Calculated properties

La4Ge2Bi [I-42d], (301) surface / r2SCAN / surface energy: 0.9 J m-2
zincblende gallium mononitride, (331) face / r2SCAN (remark: may be polar) / surface energy: 2.6 J m-2